Calculations on Al$_5$Ca$_2$Zn$_{12}$ in R$\bar{3}$m with r²SCAN yield a resistivity times mean free path along worst axis of 21.8 ×10⁻¹⁶ Ω m².
With r2SCAN+rVV10, we obtain for GeTe$_4$Y in Cmc2$_1$ a states at Fermi level with spin-orbit coupling of 0.32 per eV per atom.
Calculations on K$_3$MnTe$_6$Zr$_2$ in C2/m with r2SCAN+rVV10 yield an electron density of states mass of 2.1 m_e, an effective density of conduction states at 300 K of 7.6e+19 per cm³, a distance to the next conduction band of its spin of 0.07 eV, a hole mass of 2.4 m_e, a hole density of states mass of 6.3 m_e and an effective density of valence states at 300 K of 3.9e+20 per cm³.
Calculations on Eu3SnI8 in R-3m with r2SCAN+rVV10 yield a volume of 43 Å³ per atom.
Calculations on Ba$_3$Cu$_2$HgO$_6$ in P4/mmm with r2SCAN shifted to the HSE06 gap yield a refractive index at 589 nm (across c) of 2.78 and a refractive index at 589 nm (along c) of 2.21.
Calculations on AuIn2Ga2 in P4/mbm with r²SCAN yield a states at Fermi level with spin-orbit coupling of 0.38 per eV per atom.
Calculations on CuHf$_4$Mn$_3$ in Pmmm with r²SCAN yield a states at the Fermi level per eV per atom of its element (Hf 5d) of 0.78, a states at the Fermi level per eV per atom of its element (Mn 3d) of 1.19 and a states at the Fermi level per eV per atom of its element (Cu 3d) of 0.12.
With HSE06, we obtain for Ca2CoC in I-42d a computed band gap of 0.3 eV.